Calculated properties

With DD-RSH-CAM, we obtain for a Ru interstitial defect in ferroelectric orthorhombic hafnium dioxide (remark: a lower state may be missing; a charge may not be stable; this method missed its lab check on levels) a no-phonon line energy for hole trapping by the defect in charge state +1 of 4.41 eV, a lattice relaxation energy for hole capture by the +1 charge state of 1.98 eV, a mean energy of the phonons coupled to hole capture by a centre of charge +1 of 50 meV, a lower bound on the Huang–Rhys factor S for hole capture in charge state +1 of 39.4, a ΔE<sub>b</sub> (classical, nonradiative hole capture, q = +1) of 0.75 eV and a luminescence band maximum for radiative capture of a hole by the defect with charge +1 of 2.44 eV.

With B2GP-PLYP-D3(BJ)//ωB97X-D3(BJ), we obtain for gaseous InH3(PMe3) (name: trihydrido(trimethylphosphine)indium) (remark: not checked against measurements) an IP_vert of 9.14 eV and a first adiabatic ionization energy (cation fragmented but still loosely held together) of 6.72 eV.

With rev-vdW-DF2, we obtain for solid In(C10H18NO2)2Cl (C10H18NO2 has SMILES CCOCCCN=C(C)C=C(C)[O-]) (hypothetical molecular crystal isostructural with its gallium counterpart, space group P21/c, 4 formula units per primitive cell) an intermolecular d<sub>min</sub>(In···C) of 3.80 angstrom.

With HSE06 on r2SCAN+rVV10 geometries, we obtain for Ti-doped polar orthorhombic ZrO<sub>2</sub> (Pca2₁) with Ti on 6.25% of cation sites ((111) film, -2% biaxial strain, Zr<sub>30</sub>Ti<sub>2</sub>O<sub>64</sub> SQS cell, homogeneous polarization switching via Pbcm with O crossing the cation planes) a calculated band gap (at the transition state) of 4.84 eV.

Calculations on the aqueous cleavage of the Si-O bond of Si(OH)3-OSiH3 (a cluster model of SiO2) by OH⁻ with N(CH3)4⁺ (3 further explicit waters, etchant at 1 mol/L, its parts already together, associative path) with B3LYP-D4/C-PCM (remark: this method missed its lab check) yield a G(top) − G(bottom) at 25 °C for the two points that set the ωB97M-V barrier of 69.9 kJ/mol.

With r2SCAN+rVV10, we obtain for rutile TiO2 with 1 Sr for Ti and 2 interstitial H in 16 formula units (lowest arrangement found, stress-free, space group P1) (remark: not checked against measurements; the rutile cell can't hold a distortion that may lower it) an effective number of nearest neighbors around Sr of 6, a maximum deviation of strontium from its ideal crystallographic position of 0.28 angstrom, a maximum deviation of oxygen from its ideal crystallographic position of 0.54 angstrom, an average length of the bonds to hydrogen of 0.981 angstrom, a minimum H bond distance d<sub>min</sub> of 0.979 angstrom and an effective number of nearest neighbors around H of 1.

With transition-state theory on r2SCAN+rVV10 (no better than guessing on published processes), we obtain for the initial uptake of AlCl3 with no inhibitor on bare Cu(111) versus methylated amorphous SiO2 (a model of SiOCH), with 2.8 Si-CH3 and 1.4 OH per nm² (precursor at 10 Pa) (remark: this method missed its lab check on sticking probabilities; first steps on ideal surfaces, not a film's selectivity; one patch of a glass that a learned potential made; the limits are for a further step that takes 1 s or no time; the slab may have a lower form; this approach missed its lab check on selectivity; uptake on Cu(111) may be too high) a lower bound on the base-10 logarithm of the uptake rate on Cu(111) relative to SiOCH at 250 °C of -1.7, a lower bound on the base-10 logarithm of the uptake rate on Cu(111) relative to SiOCH at 350 °C of -3.8, an upper bound on log10 of the uptake-rate ratio, Cu(111) to SiOCH, at 250 °C of 0.0 and an upper bound on log10 of the uptake-rate ratio, Cu(111) to SiOCH, at 350 °C of 0.1.

Calculations on gaseous InCl(OH2) (name: aquachloroindium) with ωB97X-D3(BJ) yield an E<sub>ZPE</sub> of 0.682 eV, a lowest harmonic vibrational frequency of 143 1/cm and a maximum harmonic wavenumber ν̃_max of 3906 1/cm.

With LAK on r2SCAN geometries, we obtain for an O vacancy holding one H (charge 0; as H on metal; the missing O was bonded to 1 Ga and 2 Zn; nearest metals Ga at 1.8 Å, Zn at 2.1 Å, Zn at 2.7 Å, Zn at 2.8 Å and Zn at 3.7 Å) in amorphous indium gallium zinc oxide with an atomic ratio of In:Ga:Zn = 1:1:2 (remark: not checked against measurements; a learned potential made the glass; it may ionize in a larger cell; this form is never the stable one in HSE06) a standard deviation of the full EPR spectrum due to In, Ga and H hyperfine splittings of 16.0 mT, a standard deviation of the full EPR spectrum due to In, Ga and H hyperfine splittings excluding the largest-contributing nucleus of 12.9 mT and an unpaired-spin participation ratio relative to the cell size (about 160 atoms) of 0.057.

With HSE06 on r2SCAN geometries, we obtain for an H atom (neighbours Zn at 1.81 Å (which has 4 O); nearest O at 2.17 and 2.25 Å) with the most spin in its sphere at interstitial H (charge 0; as H on metal; nearest metals Zn at 1.8 Å, Zn at 2.3 Å, Zn at 2.4 Å, Ga at 2.7 Å and Ga at 2.8 Å) in amorphous GaZnO_x (Ga/Zn = 1/2) (remark: a learned potential made the glass; the structure isn't a minimum in HSE06; this form is never the stable one in HSE06) a s-projected atomic spin population (PAW sphere) of 0.275 electrons.

With DD-PBE0, we obtain for interstitial O<sub>2</sub> in amorphous In-Zn-O (In:Zn = 2:1) (at a site beside a void where it rests at charge 0 as a triplet O2 molecule, with O bonded to Zn at 2.33 Å, and O bonded to Zn at 2.35 Å, Fermi level at the conduction band minimum, against O2 gas) (remark: a learned potential made the glass; not checked against measurements, and a related check on crystals missed; without dispersion; one site in one model; includes a lasting rearrangement of the glass) a defect formation energy E^f[X^q] for q = -1 of 0.16 eV and a defect formation energy E^f[X^q] for q = -2 of -0.70 eV.

Calculations on randomly located silicon vacancy defects (V_Si) in nickel monosilicide (NiSi) (Pnma) (3.1 defects per 100 lattice sites, i.e. 6% of the Si sublattice) with PBEsol (remark: a cell changed shape, which a film might not allow) yield a root mean square deviation (RMSD) of atomic positions from the lattice sites of 0.10 angstrom and a largest principal strain against the perfect crystal at equal volume (in any cell, uncertain by up to 2 points) of 5.7 %.